Computed values

According to B3LYP-D4/C-PCM, the second intermediate in the aqueous cleavage of the Si-O bond of Si-OH at a bridgehead of the cage Si(OSiH2O)3SiH (a cluster model of SiO2) by H3PO4 (3 further explicit waters, etchant at 1 mol/L, associative path; at this point: adduct) has a d(Si–O) for the bond to the leaving group of 1.969 Å.

At the r2SCAN+rVV10 level, HfO2 (polar orthorhombic Pca2₁) doped with Ho on 12.5% of the cation sublattice and charge-balanced by vacancies on 3.12% of O sites (stress-free, one quasi-random Hf28Ho4O62 cell) shows a volumetric mass density of 10.192 g/cm^3 and an effective frequency of the polar lattice vibrations of 290 1/cm.

According to optB88-vdW on rev-vdW-DF2 geometries, an ordered monolayer of the thiol C10H5F17S (R-SH → RS* + ½ H2, R = 1H,1H,2H,2H-perfluorodecyl) on bare Al(111) substrate (3.63 molecules per nm², 1 per cell) (remark: not checked against measurements; noisy by about 0.05 eV) has a φ (uncoated substrate) of 4.23 eV.

At the DFT (r2SCAN) level, an Al substitutional on In in c-indium oxide (charge +1, C2 symmetry, atom: the defect's Al, with 6 O as neighbours) shows an Einstein frequency along the stiffest axis (all other atoms fixed) of 380 1/cm, a single-atom vibrational frequency along the axis of intermediate stiffness with all other atoms frozen of 339 1/cm and a lowest principal Einstein frequency of the atom with the rest of the lattice held fixed of 328 1/cm.

At the RPBE//rev-vdW-DF2 level, Al(CH3CH(CH2)CH3)I2 adsorbed on Al/Cu-terminated θ-CuAl2(101) (remark: the same calculation in rev-vdW-DF2 missed its lab check on binding energies; some starts fell apart, so it may be short-lived) shows a harmonic Gibbs free energy of adsorption at 10 Pa and 200 °C of 0.75 eV, a harmonic Gibbs free energy of adsorption at 10 Pa and 300 °C of 1.03 eV and a harmonic Gibbs free energy of adsorption at 10 Pa and 400 °C of 1.31 eV.

According to hybrid DFT (HSE06), a near-interface arsenic vacancy at the Al2O3/In0.5Ga0.5As(001) interface with cation termination (2.0 Å into the In0.5Ga0.5As from interface 1, the upper cation-terminated (001) face of In0.5Ga0.5As against Al2O3, at a site bonded to 2 Ga + 2 In) (remark: one site in one model) has a total spin magnetization in charge state +1 of 0.00 μ_B and a d_min(Ga-In) across the vacancy, q = +1 of 2.85 Å.

According to hybrid DFT (HSE06), a H substitutional on As in Al8SbAs7 (F-43m) (an ordered alloy, on the 24g site with 4 Al neighbours at a mean 2.47 Å) has a shortest H–Al separation, defect charge +2 of 1.84 Å, a distance of the H atom from the lattice site, charge +2 of 1.12 Å, a shortest H–Al separation, defect charge 0 of 1.89 Å, a distance of the H atom from the lattice site, charge 0 of 1.33 Å, a shortest H–Al separation, defect charge -1 of 1.63 Å and a distance of the H atom from the lattice site, charge -1 of 1.21 Å.

According to HSE06 on r2SCAN geometries, an O atom (bonded to 3 In; 3.52 Å from the defect) at an O vacancy with one H 3.1 Å away (charge -1; as H on metal; the missing O was bonded to 4 In; the metals nearest to the vacant site are In at 1.7 Å, In at 1.9 Å, In at 2.2 Å, In at 3.1 Å and In at 3.7 Å) in amorphous In-Ga-Zn-O (In:Ga:Zn = 10:1:1) (remark: such values missed their lab check; a learned potential made the glass; it may ionize in a larger cell; metals trap two of the electrons, and in HSE06 such forms are almost never as stable as charge +1) has a NQCC C_Q for ¹⁷O of 4.83 MHz.

At the DFT (r2SCAN) level, a Ga atom (with a share of the trapped electrons; neighbours O at 1.95, 1.96, 1.97 and 2.01 Å; nearest metal Ga at 2.50 Å; 1.85 Å from the defect) at an O vacancy (charge 0; the missing O was bonded to 4 Ga; nearest metals Ga at 1.9 Å, Ga at 1.9 Å, Ga at 2.4 Å, Ga at 2.8 Å and Ga at 3.1 Å) in amorphous In-Ga oxide (In:Ga = 1:5) (remark: such values missed their lab check; a learned potential made the glass; includes a lasting rearrangement of the glass) shows a C_Q (e²qQ/h) of ⁷¹Ga of 23.0 MHz and an asymmetry parameter of the nuclear quadrupole interaction of 0.19.

According to HSE06 on r2SCAN geometries, an In atom (bonded to 5 O; 3.54 Å from the defect) at an O vacancy holding one H (charge +1; as H on metal; the missing O was bonded to 2 In and 1 Ga; nearest metals Ga at 1.9 Å, In at 2.1 Å, In at 2.2 Å, In at 3.4 Å and In at 3.6 Å) in amorphous In-Ga oxide (In:Ga = 2:1) (remark: such values missed their lab check, which had only other elements; a learned potential made the glass) has a ¹¹⁵In quadrupolar coupling constant C_Q of -182 MHz.

At the HSE06 ΔSCF on r2SCAN+rVV10 geometries level, a C atom (in CF2; bonded to 2 F, and to C and Si of the surface) of reacted CF2 (turned into C2H3F2 (with CH3 from the slab, on Si)) on Si(111) with CH3 chemisorbed on all top-layer Si atoms, one per atom (coverage 0.87 per nm²) (remark: not checked against measurements; other products may be lower) shows a shift in C 1s core ionisation energy relative to carbon attached to 2 F in CF2 gas of -5.91 eV.

At the harmonic transition-state theory on r2SCAN+rVV10//rev-vdW-DF2 level, amidine formation on Co(0001) via Me-amd(ad) + H2O(ad) → HMe-amd(ad) + OH(ad) (HMe-amd: N,N'-dimethylacetamidine, Me-amd: N,N'-dimethylacetamidinate) (remark: the same calculation in rev-vdW-DF2 missed its lab check on barriers) shows a common logarithm of the rate constant of the forward reaction in s⁻¹ per site, at 200 °C and unit coverages of 8.3, a common logarithm of the rate constant of the forward reaction in s⁻¹ per site, at 300 °C and unit coverages of 8.7, a common logarithm of the rate constant of the forward reaction in s⁻¹ per site, at 400 °C and unit coverages of 9.1 and a common logarithm of the rate constant of the back reaction in s⁻¹ per site, at 300 °C and unit coverages of 7.3.